Calculated properties

| Formula | Symmetry | System | Functional | Remark | Result |
|---|---|---|---|---|---|
| ZnRh3La2 | R-3m | neutral rhodium-site vacancy (V_{Rh}), relative to the pure elements, supercell of 24 atoms | HSE06 | doubtful: it includes the strain energy of another functional's geometry | E_f 2.12 eV |
| MoW3Ta3 | Cm | - | HSE12s | - | N(E) within ~0.4 eV of EF 0.563 states/eV per atom |